Calculated properties

[HSE06 on r2SCAN geometries] reduced-density amorphous InGaZnO4 (ρ = 4.75 g cm⁻³), O atom (neighbours Ga at 1.84 Å (which has 3 O), Zn at 1.84 Å (3 O), In at 2.07 Å (5 O); 2.57 Å from the defect) at an O vacancy holding one H (charge +1; as H on metal; the missing O was bonded to 1 Ga and 3 Zn; nearest metals Ga at 1.7 Å, Zn at 2.0 Å, Zn at 2.3 Å, Zn at 2.6 Å and Ga at 3.8 Å) (remark: such values missed their lab check; a learned potential made the glass): ¹⁷O NMR quadrupolar coupling parameter C_Q = 4.23 MHz, EFG asymmetry parameter η = 0.34